First-principles data

Ni11Pt20Cu4Au4Zn3 in Cmmm, (100) surface, slab: large; r²SCAN; r²SCAN adsorption energy of OOH: 4.42 eV